Calculated properties

With PBEsol, we obtain for sodium hexafluoroindate (Na3InF6) (Fm-3m, No. 225) (at 5 GPa) a volume of 13.8 Å³/atom. Calculations on trizirconium tetranitride (Zr3N4) (I-43d, No. 220) with MACE-MPA-0 (machine-learned potential) yield a formation energy of -1.31 eV/atom.